Calculated properties

DFT (r2SCAN) gives Ga₂Al₂As₂O₉ in Pbam (evaluated at temperature T = 600 K) a κ_L,c of 4.7 W/mK.

DFT (r2SCAN) predicts that MgMo₂O₇ in P2₁/c (evaluated at temperature T = 300 K) has a lattice thermal conductivity along the a axis of 1.8 W/mK, a κ_ph ∥ b of 1.8 W/mK and a κ_L,c of 1.0 W/mK.

r²SCAN+U gives gillespite-type CaCrSi₄O₁₀ (evaluated at temperature T = 300 K) a lattice contribution to the thermal conductivity of 2.3 W/mK, a lattice thermal conductivity κ_l in the absence of isotopic disorder of 2.3 W/mK, a phonon thermal conductivity κ_ph in grains of size 100 nm of 2.1 W/mK, a lattice heat diffusivity of 1.1 mm²/s and a heat-capacity-weighted anharmonic phonon linewidth as a percentage of frequency of 2.8.

DFT (r2SCAN) predicts that RbVO3 in Pbcm (at 300 K) has a lattice thermal conductivity along the a axis of 0.75 W/mK, a κ_ph ∥ b of 1.2 W/mK and a κ_L,c of 2.5 W/mK.

DFT (r2SCAN) gives α-EuB₂O₄ (evaluated at temperature T = 300 K) a lattice thermal conductivity along the a axis of 3.0 W/mK, a κ_ph ∥ b of 11 W/mK and a κ_L,c of 2.3 W/mK.

DFT (r2SCAN) gives BaPt(PO4)2 in C2/m (at 300 K) a lattice contribution to the thermal conductivity of 3.0 W/mK, a lattice thermal conductivity κ_l in the absence of isotopic disorder of 3.0 W/mK, a phonon thermal conductivity κ_ph in grains of size 100 nm of 2.4 W/mK, a lattice heat diffusivity of 1.5 mm²/s and a heat-capacity-weighted anharmonic phonon linewidth as a percentage of frequency of 2.5.

DFT (r2SCAN) gives skutterudite CeFe₄P₁₂ (evaluated at temperature T = 600 K) a lattice contribution to the thermal conductivity of 9.7 W/mK, a phonon thermal conductivity κ_ph in grains of size 100 nm of 7.1 W/mK and a lattice heat diffusivity of 3.4 mm²/s.

r²SCAN+U predicts that Fe₂(HPO₃)₃ in P6₃/m (evaluated at temperature T = 300 K) has a lattice contribution to the thermal conductivity of 4.0 W/mK, a lattice thermal conductivity κ_l in the absence of isotopic disorder of 4.0 W/mK, a phonon thermal conductivity κ_ph in grains of size 100 nm of 2.7 W/mK, a lattice heat diffusivity of 2.0 mm²/s and a heat-capacity-weighted anharmonic phonon linewidth as a percentage of frequency of 2.2.

DFT (r2SCAN) predicts that Ca(N₃)₂ in Fddd (evaluated at temperature T = 300 K) has a lattice thermal conductivity along the a axis of 3.6 W/mK, a κ_ph ∥ b of 3.6 W/mK and a κ_L,c of 2.2 W/mK.

r²SCAN+U gives Fe₂(SO₄)₃ in R3̄ (evaluated at temperature T = 300 K) a lattice contribution to the thermal conductivity of 1.8 W/mK, a lattice thermal conductivity κ_l in the absence of isotopic disorder of 1.8 W/mK, a phonon thermal conductivity κ_ph in grains of size 100 nm of 1.6 W/mK, a lattice heat diffusivity of 0.88 mm²/s and a heat-capacity-weighted anharmonic phonon linewidth as a percentage of frequency of 2.5.

DFT (r2SCAN) gives CaZr₄(PO₄)₆ in R3̄ (evaluated at temperature T = 300 K) a κ_L,c of 1.3 W/mK.

DFT (r2SCAN) gives anhydrite (CaSO₄) in Cmcm (evaluated at temperature T = 600 K) a lattice thermal conductivity along the a axis of 2.8 W/mK and a κ_L,c of 3.0 W/mK.

r²SCAN+U predicts that RbCr(SO₄)₂ in P3̄ (evaluated at temperature T = 600 K) has a lattice contribution to the thermal conductivity of 1.5 W/mK, a lattice thermal conductivity κ_l in the absence of isotopic disorder of 1.5 W/mK, a phonon thermal conductivity κ_ph in grains of size 100 nm of 1.4 W/mK, a lattice heat diffusivity of 0.58 mm²/s and a heat-capacity-weighted anharmonic phonon linewidth as a percentage of frequency of 5.4.

DFT (r2SCAN) predicts that Li₂C₂ in Immm (evaluated at temperature T = 300 K) has a lattice thermal conductivity along the a axis of 9.4 W/mK, a κ_ph ∥ b of 16 W/mK and a κ_L,c of 9.9 W/mK.

DFT (r2SCAN) gives BaMo₂O₅(SeO₃)₂ in Cmc2₁ (evaluated at temperature T = 300 K) a lattice contribution to the thermal conductivity of 1.2 W/mK, a lattice thermal conductivity κ_l in the absence of isotopic disorder of 1.2 W/mK, a phonon thermal conductivity κ_ph in grains of size 100 nm of 1.1 W/mK, a lattice heat diffusivity of 0.58 mm²/s and a heat-capacity-weighted anharmonic phonon linewidth as a percentage of frequency of 4.0.

DFT (r2SCAN) gives Sc₂(CN₂)₃ in R3̄c (evaluated at temperature T = 300 K) a κ_L,c of 9.6 W/mK.